{"compound": "Ga3Al2As5", "space_group": "No. 8", "system": "point defect Ge_Ga (site 1 of 3), substituted fraction x = 1/9", "method": "SCAN", "remark": "doubtful: it includes the strain energy of another functional's geometry", "energy of substitution [eV]": 1.44}
{"compound": "ZrNb2", "space_group": "Fd-3m", "method": "PBEsol", "cell length a [Å]": 7.762}